First-principles data

Q: What does r2SCAN+rVV10 give for a neutral vacancy on the Er sublattice in Er2RhSi3 in C222_1 (remark: 4f moments left out)?
A: The total magnetic moment change ΔM upon vacancy formation is 0.00 μ_B.

Q: What does DFT-r2SCAN give for Ba3V4O13 in C2/c?
A: The net magnetic moment μ is 0.00 μB per atom.

Task: estimate the DFT-r2SCAN result for MgNb2O4 in Pbcn.
Answer: formation energy from the elements -2.75 eV per atom

Task: estimate the DFT-r2SCAN result for a Nb8O(0 1 2) slab in Fmmm.
Answer: work function 4.28 eV

Q: What does r2SCAN+U give for MoO3 in R3c?
A: The theoretical E_g is 2.82 eV.
When MoO3 (Pnma) is measured, the optical gap is 3.05 eV (approximate).

Task: estimate the a learned potential, on slabs that it relaxed and DFT didn't result for K2BaAl3Si3 in P6_3/mcm (face: (0 0 1)).
Answer: average surface energy of the equilibrium crystal shape from slabs relaxed with a machine-learned potential rather than DFT 0.79 J/m^2, area fraction of the dominant facet family in the Wulff shape (MLIP-relaxed slabs, no DFT relaxation) 29 %, flatness of the Wulff construction from slabs optimized with a machine-learned interatomic potential and not with DFT 1.27, elongation of the Wulff construction from slabs optimized with a machine learning interatomic potential but not with DFT 1, equilibrium morphology sphericity (slabs optimised by ML potential, not by DFT) 0.96 and proportion of the equilibrium habit covered by {001} faces, based on MLP-relaxed slabs without DFT re-relaxation 16 %

Q: What does DFT-r2SCAN give for RbVO2 in R-3m?
A: The ρ is 5.24 g cm⁻³, the decomposition energy (negative if stable) is 171 meV per atom and the cohesion energy is 4.93 eV per atom.

Task: estimate the DFT-r2SCAN result for δ-niobium nitride.
Answer: ρ 8.27 g cm⁻³, cohesion energy 6.72 eV per atom and N(E_F) 0.427 per eV per atom
In the lab, it shows a density of 8.4 g/cm³ (fcc, 298 K) and a cohesive energy of 7.49 eV per atom (NaCl type).